Substitutional boron on the carbon site in KC3O4N3 [C2/c, #15] was studied in the study of a defect (r2SCAN+rVV10, against HSE06's band edges, with one trapped carrier's self-interaction removed), where its defect formation energy (DFE) with E_F at the center of the band gap, under defect-favoring growth conditions equals -0.02 eV.

Within the study of a defect (r2SCAN+rVV10, against HSE06's band edges), substitutional copper on the indium site in Ba4In2Te2Se5 [P4/mbm, #127] is found to have a defect formation energy (DFE) with E_F at the center of the band gap, under defect-favoring growth conditions of 0.40 eV.

Within the study of a defect (r2SCAN, against HSE06's band edges), hydrogen at an interstitial site in Cd2GeSiP4 [I-4, #82] is found to have a defect formation energy (DFE) with E_F at the center of the band gap, under defect-favoring growth conditions of 1.56 eV.

Substitutional tin on the selenium site in Bi4O4Se3 [Amm2, #38] was studied in the study of a defect (r2SCAN, against HSE06's band edges), where its defect formation energy (DFE) with E_F at the center of the band gap, under defect-favoring growth conditions equals 4.01 eV and its defect formation energy E_f (most stable site, E_F at mid-gap, growth conditions favoring the defect) equals 3.92 eV.